Calculated properties

[revPBE] HfO2 (P42/nmc), (100) surface, 3.6 Å film: surface energy = 0.66 J m-2
[r²SCAN] ordered PdTe0.5Se1.5 (P21, no. 4), (100) face, film thickness 6.1 Å (remark: doubtful: it includes the strain energy of another functional's geometry): surface energy = 0.27 J m-2
[GGA-PBE] RuPdNiSi6 (ruthenium palladium nickel silicide) (I4mm, no. 107), (100) face, film thickness 3.9 Å: surface energy = 1.12 J m-2
[WC] InGa3C3 (indium gallium carbide) (P-6m2, no. 187), (11-20) face, film thickness 5.2 Å (remark: doubtful: it includes the strain energy of another functional's geometry): surface energy = 1.59 J m-2